First-principles data

Calculations on LaNi5P3 (Cmcm) (structure optimized with r2SCAN, axes chosen so that b > c > a) with r2SCAN + spin-orbit coupling + Boltzmann transport with a constant mean free path (remark: not checked against measurements) yield a Δρ_⊥/ρ_0 (orbital, averaged over three axes, Bλ = 100 T·nm) of 3.2 %, a Δρ_⊥/ρ_0 (orbital, averaged over three axes, Bλ = 1000 T·nm) of 67 %, a longitudinal orbital MR (three-axis average, field × mean free path = 100 T nm) of 0.78 % and a longitudinal orbital MR (three-axis average, field × mean free path = 1000 T nm) of 11 %.
Calculations on the 17 O atoms (those within 4 Å of the defect) at an O vacancy holding two H (charge 0; as two H on metals; the missing O was bonded to 1 In and 2 Ga; nearest metals Ga at 1.6 Å, In at 2.2 Å, Ga at 2.5 Å, Zn at 2.9 Å and Ga at 3.6 Å) in a-InGaZnO4 at a low density of 5.53 g/cm³ with r²SCAN (remark: not checked against measurements; a learned potential made the glass) yield a mean initial-state chemical shift in O 1s binding energy with respect to the same sites in the defect-free host of -0.08 eV.
Calculations on Ta(NtBu)(NEt2)3 adsorbed on fluorinated monoclinic HfO2(-111), with 18.3 F per nm² (undissociated, 0.57 molecules/nm²) with r2SCAN+rVV10 (remark: not checked against measurements; the surface is metastable, as it has a lower form; a bond of the surface opens) yield an adsorbate binding energy E_b (more negative = stronger binding) of -1.71 eV.
Calculations on a B atom occupying a Sn lattice site (BSn) in rutile stannic oxide (P42/mnm) (q = -1, B displaced from the lattice site on relaxation, similar to a vacancy–interstitial complex) with r²SCAN yield an on-site IFC of B (softest axis) of 13.4 eV/Å², an intermediate principal value of the onsite force-constant tensor Φ_ii of the boron atom of 38.6 eV/Å² and an on-site force constant of B along the stiffest direction of 38.8 eV/Å².
Calculations on CH3I(ads) on nitrogen-terminated ε-TaN(10-11) with optB88-vdW//rev-vdW-DF2 (remark: the same calculation in rev-vdW-DF2 missed its lab check on binding energies) yield a harmonic Gibbs free energy of adsorption at 10 Pa and 200 °C of -0.41 eV, a harmonic Gibbs free energy of adsorption at 10 Pa and 300 °C of -0.18 eV and a harmonic Gibbs free energy of adsorption at 10 Pa and 400 °C of 0.04 eV.
Calculations on the reaction Hf-O + H2O → Hf-OH + H-O of one molecule with one Hf-O bond in non-crystalline HfAl2O5 (at one 3.89 Å bond picked for a low transition state and for a low product, with the attacked Hf bonded to 6 O, and the leaving O to 1 Al and 2 Hf at angles of 64°, 67° and 134° to the bond) with r2SCAN on r2SCAN+rVV10 geometries (remark: the same calculation in r2SCAN+rVV10 missed its lab check on reaction energies; a learned potential made the glass; other bonds change too; the search is unsure in glasses with a metal; the molecule falls apart with next to no barrier; the attacked bond doesn't fully break; counted from a lower form of the glass) yield a reaction energy relative to the gas-phase molecule and the pristine glass (negative = exothermic) of -1.20 eV.
With ωB97X-D3(BJ), we obtain for gaseous Mo(NtBu)H (name: (tert-butylimido)hydridomolybdenum) a distance between the molybdenum and nitrogen atoms of 1.717 Å, a distance from the molybdenum centre to a ligand hydrogen atom of 1.789 Å and an angle H-Mo-N of 130 deg.
With PBE0-D3(BJ), we obtain for the gas-phase reaction Hf(GeH3)(NMe2)3 → Hf(NMe2)3 + GeH3 (remark: not checked against measurements) a bond dissociation energy at 298 K (as an enthalpy) of 294.9 kJ/mol and an entropy of reaction at 298 K and 1 bar of 166 J/(mol K).
With r2SCAN-D4//PBE0-D3(BJ), we obtain for the gas-phase reaction SnMe3(dmae) → SnMe3 + dmae (dmae: 2-dimethylaminoethoxo) (remark: not checked against measurements) a bond dissociation energy at 298 K (as an enthalpy) of 306.7 kJ/mol.
With LC-ωPBE-D3(BJ)/SMD//B3LYP-D4, we obtain for the aqueous cleavage of the Si-O bond of Si(OH)3-OSiH3 (a cluster model of SiO2) by water (helped by NH4⁺) (extra explicit waters: 3, etchant: 1 M, mechanism: associative, path: alternative to the lowest found) (remark: this method missed its lab check) a Gibbs free energy barrier at 25 °C (largest rise from the reactants or any preceding minimum) of 84.4 kJ/mol.
Calculations on a Zn atom (bonded to 5 O; 3.51 Å from the defect) at interstitial H (charge +1; as a hydroxyl; nearest metals Zn at 2.4 Å, Zn at 2.5 Å, Zn at 2.5 Å, Zn at 2.6 Å and Zn at 2.7 Å) in amorphous In-Zn mixed oxide with a molar In-to-Zn ratio of 1:5 with r²SCAN (remark: such values missed their lab check; a learned potential made the glass; includes a lasting rearrangement of the glass; the sign means little, as η is near 1) yield a ⁶⁷Zn C_Q of -8.7 MHz and a η_Q of 0.96.
Calculations on a Pd atom occupying a Si lattice site (PdSi) in α-quartz silicon dioxide with r2SCAN with HSE06 band edges (remark: such peaks were too low in GaN) yield a free-to-bound emission peak (radiative electron capture, initial q = 0) of 3.71 eV.
Calculations on brittle cleavage along a (10-10) sheet of Ga solutes occupying Al lattice sites in AlN (aluminium nitride) (P63mc) (wurtzite phase, Ga areal density 1.62 nm⁻² (1 per 4 in-plane primitive cells), neutral supercell, cleavage plane between atomic layers separated by 1.79 Å, mixed Al/N termination on each side, Ga on the relaxed cleavage surface) with r²SCAN yield a Bader charge on Ga of 1.51 e, a minimum Ga-N distance of 1.81 Å and a Ga height above the topmost host atom of -0.18 Å.
Calculations on bis(tert-butylimido)bis(dimethylamido)molybdenum adsorbed on amorphous Ta2O5 with 4.7 OH per nm² (1.27 nm² cell) with HSE06-D3(BJ)//r2SCAN+rVV10 (remark: not checked against measurements; a lower, reacted state exists; crowded by its periodic images; one patch of a glass that a learned potential made; the slab has a lower form) yield a molecular adsorption energy (negative if bound) of -2.06 eV.
With r2SCAN ΔSCF on r2SCAN+rVV10 geometries, we obtain for a Si atom (bonded to C and 3 Cl) of intact adsorbed SiMeCl3 on pristine RuAl (110) facet (coverage = 1.00/nm2) (remark: not checked against measurements; at best metastable, as a reacted form is lower) a core-level Si 2p3/2 binding-energy shift (relative to Si bonded to C and 3 Cl in gaseous SiMeCl3, after adding the adsorbate-free surface's work function) of -1.43 eV, an initial-state part of the Si 2p3/2 shift (relative to Si bonded to C and 3 Cl in gaseous SiMeCl3, after adding the adsorbate-free surface's work function) of 0.98 eV and a final-state (screening) part of the Si 2p3/2 shift (relative to Si bonded to C and 3 Cl in gaseous SiMeCl3, after adding the adsorbate-free surface's work function) of -2.41 eV.
Calculations on O at the Σ11 (113)[1-10] symmetric tilt grain boundary of fcc Ir (most stable interstitial segregation site, A = 0.86 nm² per solute atom) with r²SCAN (remark: this method missed its lab check) yield a dopant or impurity segregation energy, bulk Ir substitutional site as zero (negative if trapped) of -0.13 eV.
Calculations on Ge (Fd-3m) doped with 0.781 at.% substitutional N (3.4×10²⁰ cm⁻³) (non-SOC calculation, ordered array of neutral impurities, host at its undoped r2SCAN lattice constants, conduction band edge defined at L) with TASK on r2SCAN geometries (remark: not checked against measurements; one dopant per cell can't show mixed charge states) yield a host-band free-carrier count per dopant of 0.00.
Calculations on F⁻-induced scission of the Ge-H bond of GeH(GeH3)2-H (a Ge model cluster) in water (6 more waters included explicitly, 1 mol dm⁻³ etchant, proceeds directly with no adduct) with ωB97M-V/SMD//B3LYP-D4 (remark: this method missed its lab check; ωB97M-V's barriers for Ge and SiGe are far above those from measured etch rates) yield a Gibbs free energy barrier at 25 °C (largest rise from the reactants or any preceding minimum) of 159.7 kJ/mol, a log10 of the pseudo-first-order Eyring rate constant per bond in s⁻¹ at 25 °C and 1 mol/L etchant of -15.2 and a decimal logarithm of the second-order Eyring rate coefficient per bond in dm³ mol⁻¹ s⁻¹ at 25 °C and infinite dilution of -15.2.
Calculations on the etch step (*Ge)(*GeH)(*Si)SiH + H2O(g) → (*Ge)(*GeH)(*Si)Si(OH) + H2(g) (H2O replacing H) on Si0.5Ge0.5(100) (2×1) reconstruction with one H on each atom of the dimers (Si site with initial d(Si–H) = 1.49 Å, d(Si–Si) = 2.36 Å, d(Si–Ge) = 2.40, 2.45 Å, 1.22 nm² supercell) with transition-state theory on ωB97M-V//r2SCAN+rVV10 with a CCSD(T) cluster correction (remark: r2SCAN+rVV10 missed its lab check on barriers; one random arrangement of the alloy) yield a log10 of the pseudo-first-order rate constant in s⁻¹ per free site, from the gas at 1 Torr and 25 °C of -23.7, a log10 of the pseudo-first-order rate constant in s⁻¹ per free site, from the gas at 1 Torr and 250 °C of -12.4, a log10 of the pseudo-first-order rate constant in s⁻¹ per free site, from the gas at 1 Torr and 600 °C of -6.2, a log10 of the rate constant (s⁻¹) from the adsorbed state at 25 °C of -17.9 and a log10 of the rate constant (s⁻¹) from the adsorbed state at 250 °C of -5.2.
With transition-state theory on r2SCAN+rVV10 (no better than guessing on published processes), we obtain for the initial uptake of tricarbonyl(trimethylenemethane)ruthenium after the inhibitor ethanol (100 Pa; a full layer wherever it stays) on Cu2O(100) model of Cu native oxide with 5.6 bridging OH nm⁻² compared with amorphous SiO2 with 4.1 OH nm⁻² (precursor gas at 10 Pa) (remark: this method missed its lab check on sticking probabilities; first steps on ideal surfaces, not a film's selectivity; one patch of a glass that a learned potential made; the limits are for a further step that takes 1 s or no time; the reference surface relaxed to a lower form; the slab has a lower form; this approach missed its lab check on selectivity; uptake on oxidised Cu may be too low) a log₁₀ of uptake rate on oxidized Cu over SiO2 (lower limit, 250 °C) of -31.2, a log₁₀ of uptake rate on oxidized Cu over SiO2 (lower limit, 350 °C) of -26.0, an upper limit of the common logarithm of the ratio of the uptake rate on oxidized copper to that on SiO2 at 250 °C of -29.7 and an upper limit of the common logarithm of the ratio of the uptake rate on oxidized copper to that on SiO2 at 350 °C of -22.7.
Calculations on 1/3 Ru3(CO)12(s) → RuC4O4(g) (molecular solid, P21/c, 4 f.u. per primitive cell) with rev-vdW-DF2 (remark: this method missed its lab check on differences between like compounds; this functional's sublimation energies depend on the pseudopotentials) yield a static-lattice sublimation energy of 157.3 kJ/mol and a heat of sublimation at 298 K of 151.0 kJ/mol.
With r2SCAN + Boltzmann transport (3- and 4-phonon and isotope scattering), we obtain for cubic boron monoarsenide (F-43m) (RTA, 300 K) a frequency at which the cumulative κ_L reaches 10% of its total of 3.1 THz, a frequency at which the cumulative κ_L reaches 50% of its total of 5.6 THz and a frequency at which the cumulative κ_L reaches 90% of its total of 7.3 THz.
With r²SCAN, we obtain for an O atom (bonded to 3 In and 1 Ga; to 2 In and 1 Ga without the defect; 1.96 Å from the defect) at interstitial H (charge -1; as a hydroxyl; nearest metals In at 2.4 Å, In at 2.5 Å, In at 2.5 Å, In at 2.6 Å and In at 3.1 Å) in a-InGaZnO (In:Ga:Zn = 10:1:1) (remark: such values missed their lab check; a learned potential made the glass; it may ionize in a larger cell; metals trap two of the electrons, and in HSE06 such forms are almost never as stable as charge +1; includes a lasting rearrangement of the glass) a ¹⁷O C_Q of -1.74 MHz and a η_Q of 0.44.
Calculations on one Au atom on free-standing monolayer 1T-PtSe2 with two Se vacancies, one in each face and as close as they can be with RPBE on r2SCAN+rVV10 geometries (remark: the same calculation in r2SCAN+rVV10 missed its lab check) yield an E_b at the lowest-energy site, relative to the free atom (positive = bound) of 2.51 eV, a transition-state energy for penetration relative to the free atom of -0.55 eV, an energy of the most strongly bound site measured from the adatom state on the pristine sheet of -1.80 eV and an energy relative to an adatom on the pristine sheet at the transition state for passing through of 0.15 eV.
Calculations on the reaction NiCp2* → Ni(cyclo[CCHCHCHCH])(Cp)* + H* on Ni(111) with RPBE//rev-vdW-DF2 (remark: this method puts whole depositions too far uphill) yield a reaction energy with each species adsorbed separately of -1.21 eV.
With ωB97M-V//PBE0-D3(BJ), we obtain for the gas-phase reaction AlH2(iBu) → AlH2 + iBu (remark: not checked against measurements) a bond dissociation energy at 298 K (as an enthalpy) of 334.9 kJ/mol, a reaction Gibbs free energy at 298 K and 1 bar of 284 kJ/mol, a reaction Gibbs free energy at 500 K and 1 bar of 248 kJ/mol and a reaction Gibbs free energy at 700 K and 1 bar of 212 kJ/mol.
Calculations on C2/m β-Ga2O3 with 4.17% Sn-for-Ga substitution (1.6×10²¹ dopants per cm³) (periodically repeated neutral dopants, site with 6 O neighbors and point symmetry m, r2SCAN lattice constants of the pristine host, no SOC) with LAK on r2SCAN geometries (remark: the same calculation in HSE06 missed its lab check) yield an absorption-edge blueshift of the pristine host in the rigid-band approximation (RBA) at equivalent electron doping of 1.350 eV, an optical effective mass for the same electron doping modeled by a rigid Fermi-level shift in the undoped host of 0.483 m0 and an unscreened plasma frequency ħω_p (rigid-band model of the undoped host, same electron density) of 2.13 eV.
With harmonic transition-state theory on r2SCAN+rVV10//rev-vdW-DF2, we obtain for the reaction CH3C(CH3)O* → CH3CCH3* + O* on N/Ti-terminated TiN(100) (remark: the same calculation in rev-vdW-DF2 missed its lab check on barriers) a log10 of the forward rate constant in s⁻¹ at 200 °C of 4.9, a log10 of the forward rate constant in s⁻¹ at 300 °C of 6.4, a log10 of the forward rate constant in s⁻¹ at 400 °C of 7.5, a lg(k_rev/s⁻¹) at 300 °C, site-normalised, unit coverages of 10.5 and a common logarithm of the reaction probability per molecule striking the surface from the gas at 300 °C of -0.9.
Calculations on the aqueous cleavage of the Si-O bond of SiF3-OB(OH)3⁻ (a cluster model of borosilicate glass) by HF2⁻ (3 further explicit waters, etchant at 1 mol/L, associative path) with ωB97M-V/SMD//B3LYP-D4 (remark: this method missed its lab check; continuum solvation is poor at so high a charge) yield a Gibbs free energy barrier at 25 °C (largest rise from the reactants or any preceding minimum) of 34.0 kJ/mol, a log10 of the pseudo-first-order Eyring rate constant per bond in s⁻¹ at 25 °C and 1 mol/L etchant of 6.8 and a decimal logarithm of the second-order Eyring rate coefficient per bond in dm³ mol⁻¹ s⁻¹ at 25 °C and infinite dilution of 6.8.
Calculations on substitutional Mg on the Ta site in amorphous Ru50Ta50 (averaged over sites) with PBEsol on r2SCAN geometries (remark: not checked against measurements; a learned potential made the glass; only 2 sites gave a value) yield a substitutional formation energy referenced to bulk Mg and bulk Ta of 0.82 eV.
With r2SCAN on r2SCAN+rVV10 geometries, we obtain for a Cl atom (bonded to 3 Cu of the surface; one of 2 alike) of reacted InCl3 (split into ClIn (on Cu) and 2 × Cl (on Cu)) on bare Cu(111) (coverage 1.14 per nm²) (remark: other products may be lower) a net Bader charge of the chlorine atom in the ground state of -0.54 e, a q_Bader(Cl) with the core hole (hole charge included) of -0.02 e and a number of electrons gained by the adsorbate on core-hole formation from Bader analysis, which overestimates the charge transfer of 0.57.
With rev-vdW-DF2, we obtain for Al(C2H5)2Cp adsorbed on Al-terminated θ-CuAl2(001) a shortest adsorbate-to-substrate Al–Cu bond distance of 2.69 Å, a shortest Al(adsorbate)–Al(surface) bond length of 2.70 Å, a shortest adsorbate-to-substrate C–Al bond distance of 2.06 Å, a r_max(Al–C), adsorbate-internal bonds of 2.10 Å and a longest intra-adsorbate C-C bond length of 1.56 Å.